Within ωB97M-V//ωB97X-D3(BJ), the reaction GeH₂(NH₂)(g) → GeH(NH₂)(g) + H(g) (remark: not checked against measurements) is found to have an energy required to break the bond at T = 0 K of 1.64 eV.
Within PBE0-D3(BJ)//ωB97X-D3(BJ), the gas-phase dissociation Si(NMe2)2(OEt) → Si(NMe2)2 + OEt (remark: not checked against measurements; a structure keeps a stray imaginary mode) is found to have an energy required to break the bond at T = 0 K of 2.84 eV.
the gas-phase dissociation SbMe2(NCO) → SbMe(NCO) + CH3 was studied in B2GP-PLYP-D3(BJ)//ωB97X-D3(BJ) (remark: not checked against measurements), where its energy required to break the bond at T = 0 K equals 2.47 eV.
the gas-phase dissociation Se(iPr)Cl → SeCl + iPr was studied in PBE0-D3(BJ)//ωB97X-D3(BJ) (remark: not checked against measurements), where its energy required to break the bond at T = 0 K equals 2.47 eV.